We ran DFT-r2SCAN on EuTiCr3As5 [P3m1] and found that its highest magnetic moment on any atom is 6.68 μB, its magnetization is 0.00 T, its magnitude of the spin polarization at the Fermi level is 2 % and its FM stabilisation energy against the most favourable competing order is -59 meV per magnetic atom.
We ran DFT-r2SCAN on CrMoN2 [P-3m1] and found that its highest magnetic moment on any atom is 2.08 μB, its magnetization is 0.00 T, its magnitude of the spin polarization at the Fermi level is 0.00 % and its FM stabilisation energy against the most favourable competing order is -262.2 meV per magnetic atom.
When Mo4O11 [Pc] is calculated with r2SCAN+U (remark: the magnetic order is undecided), the highest magnetic moment on any atom is 0.94 μB and the FM stabilisation energy against the most favourable competing order is -0.3 meV per magnetic atom.
We ran r2SCAN+rVV10 on N4Y3Zr2 [P-3m1] and found that its highest magnetic moment on any atom is 0.12 μB, its magnetization is 0.00 T and its magnitude of the spin polarization at the Fermi level is 0.00 %.
We ran r2SCAN+U on AlCrCuO4 [C2/c] and found that its highest magnetic moment on any atom is 2.39 μB, its magnetization is 0.34 T and its FM stabilisation energy against the most favourable competing order is -73.9 meV per magnetic atom.
We ran DFT-r2SCAN on Zr5Co3C [P4/mmm] (remark: the magnetic order is undecided) and found that its highest magnetic moment on any atom is 1.56 μB, its magnetization is 0.00 T, its magnitude of the spin polarization at the Fermi level is 0.00 % and its FM stabilisation energy against the most favourable competing order is -1 meV per magnetic atom.
When NiPtGeO5 [Pc] is calculated with r2SCAN+U (remark: the magnetic order is undecided), the highest magnetic moment on any atom is 1.48 μB and the magnetization is 0.00 T.
When O7Si2Ti2 [Fdd2] is calculated with r2SCAN+U, the highest magnetic moment on any atom is 0.70 μB, the magnetization is 0.00 T and the FM stabilisation energy against the most favourable competing order is -3 meV per magnetic atom.